Calculated properties

PBEsol gives Pd₂Ag [Cmcm] (under 8 GPa) a volume of 15 Å³/atom.
PBEsol predicts that ordered Ba₀.₅Sr₀.₅TiO₃ [Pm] has a volume of 12 Å³/atom.
PBEsol predicts that ordered CdIn₀.₅Al₁.₅O₄ [Cm] has a volume of 11 Å³/atom.
CHGNet 0.3.0 (machine-learned potential) predicts that V₂RuCoSi₂ [Pmn2₁] has a volume of 13 Å³/atom.